the gas-phase dissociative electron attachment e⁻ + TiCl(OMe)2 → Ti(OMe)2 + Cl⁻ was studied in PBE0-D3(BJ)//ωB97X-D3(BJ) (remark: not checked against measurements), where its thermochemical threshold energy at 0 K equals 1.35 eV. the gas-phase DEA reaction SiHF$_2$ + e⁻ → SiF$_2$ + H⁻ was studied in CCSD(T)//ωB97X-D3(BJ) (remark: not checked against measurements), where its thermochemical threshold energy at 0 K equals 1.01 eV. the gas-phase dissociative electron attachment e⁻ + Si(NH2)(OMe)3 → Si(OMe)3⁻ + NH2 was studied in r2SCAN-D4//ωB97X-D3(BJ) (remark: not checked against measurements), where its thermochemical threshold energy at 0 K equals 3.39 eV. NH$_2$⁻ formation via Y atom loss upon electron attachment to gas-phase Y(NH$_2$) was studied in ωB97M-V//ωB97X-D3(BJ) (remark: not checked against measurements; an atom's spin-orbit lowering may be too small), where its thermochemical threshold energy at 0 K equals 3.57 eV. the gas-phase dissociative electron attachment e⁻ + B(O)Me → BO + CH3⁻ was studied in B2GP-PLYP-D3(BJ)//ωB97X-D3(BJ) (remark: not checked against measurements), where its thermochemical threshold energy at 0 K equals 4.89 eV. Within CCSD(T)//ωB97X-D3(BJ), the gas-phase ion-pair formation e⁻ + LaOBr → LaBr⁺ + O⁻ + e⁻ (remark: not checked against measurements) is found to have a thermochemical threshold energy at 0 K of 12.12 eV. Within CCSD(T)//ωB97X-D3(BJ), dissociative electron ionisation of an isolated SiOCl$_2$ molecule giving neutral SiOCl, Cl⁺ and 2 outgoing electrons (remark: not checked against measurements) is found to have a thermochemical threshold energy at 0 K of 17.21 eV. dissociative electron attachment to gas-phase Re(OH)$_3$ forming OH⁻ and Re(OH)$_2$ was studied in CCSD(T)//ωB97X-D3(BJ) (remark: not checked against measurements; includes a large, rough spin-orbit shift; a ground state's spin is unsure), where its thermochemical threshold energy at 0 K equals 2.25 eV. the gas-phase ion-pair formation e⁻ + TaCl4(OH) → TaCl4⁺ + OH⁻ + e⁻ was studied in B2GP-PLYP-D3(BJ)//ωB97X-D3(BJ) (remark: not checked against measurements), where its thermochemical threshold energy at 0 K equals 9.72 eV. the gas-phase dissociative electron attachment e⁻ + Ga(allyl)Me2 → Ga(allyl)Me⁻ + CH3 was studied in PBE0-D3(BJ)//ωB97X-D3(BJ) (remark: not checked against measurements), where its thermochemical threshold energy at 0 K equals 1.84 eV. the gas-phase ion-pair formation e⁻ + MoSF4 → MoSF3⁺ + F⁻ + e⁻ was studied in r2SCAN-D4//ωB97X-D3(BJ) (remark: not checked against measurements), where its thermochemical threshold energy at 0 K equals 9.82 eV. Within r2SCAN-D4//ωB97X-D3(BJ), dissociative electron attachment to gas-phase RuO$_2$(OH)$_2$ forming OH⁻ and RuO$_2$(OH) (remark: not checked against measurements) is found to have a thermochemical threshold energy at 0 K of 1.40 eV. Within PBE0-D3(BJ)//ωB97X-D3(BJ), the gas-phase ion-pair formation e⁻ + NiH(acac) → Ni(acac)⁺ + H⁻ + e⁻ (acac: acetylacetonato) (remark: not checked against measurements) is found to have a thermochemical threshold energy at 0 K of 8.88 eV. Within CCSD(T)//ωB97X-D3(BJ), the gas-phase dissociative ionization e⁻ + WCpH → WCp⁺ + H + 2 e⁻ (remark: not checked against measurements; a ground state's spin is unsure) is found to have a thermochemical threshold energy at 0 K of 9.84 eV. the ionizing electron–PO$_2$(OH) collision in the gas phase that yields the PO$_2$ cation, a neutral OH fragment and 2 free electrons was studied in ωB97M-V//ωB97X-D3(BJ) (remark: not checked against measurements), where its thermochemical threshold energy at 0 K equals 15.34 eV. Within r2SCAN-D4//ωB97X-D3(BJ), the gas-phase ion-pair formation e⁻ + SnMe3(OPh) → SnMe2(OPh)⁺ (rearranged) + CH3⁻ + e⁻ (remark: not checked against measurements) is found to have a thermochemical threshold energy at 0 K of 9.31 eV.